DFT results

## NH2 adsorbed on Ir(111) precovered with 9.7 O per nm², 1.03 nm² cell
rev-vdW-DF2 results
remark: the layer rearranges into a higher form than its reference, and a lower one may exist; the search may have missed a lower arrangement of the layer
shortest N-Ir distance (adsorbate N, surface Ir): 2.09 angstrom
r_max(N–H), adsorbate-internal bonds: 1.03 angstrom